Simulation summary

formula; space group; case; functional; result
Al2CoTi; #225; -; PBEsol; "D(E) averaged from about 0.2 eV below to about 0.2 eV above E_F 0.994 states/eV per atom; average Fermi velocity 1.862 10⁵ m/s; near-E_F spin polarization 74.01 %; largest atomic spin magnetic moment 0.644 μ_B"
InH2F; P4/mmm; -; PET-MAD-S 1.6 (machine-learned potential); bulk modulus B 64 GPa
BiSbTe3; -; 2D sheet; PBEsol; ΔE_f -0.1 eV/atom
CdGeP2; R3m; on the lattice of PbGeP2; PBE+D3(BJ); "average nearest-neighbor distance 2.364 Å; avg. NN distance at the Cd site (3 neighbors) 2.404 Å"